Computed values

With r2SCAN, we obtain for Cu3Al (space group P63/mmc) a volume per atom of 12.1 Å³/atom.

With r²SCAN+D3(BJ)+SOC, we obtain for Hf2TiSe3Te3 (space group P3m1) (remark: doubtful: it includes the strain energy of another functional's geometry) a formation enthalpy of -1.21 eV/atom.

Calculations on ordered Mg0.5Zn0.5Se (space group R-3m) with HISS yield a calculated minimum direct band gap of 1.984 eV, a Hill-averaged shear modulus GH of 28.40 GPa, a polycrystalline Young's modulus (Hill) of 75.69 GPa, a C11 of 128.4 GPa, a C12 of 56.64 GPa and a C13 of 41.20 GPa.

Calculations on InSnF5 (space group Immm) with BEEF-vdW yield a calculated E_gap of 2.08 eV.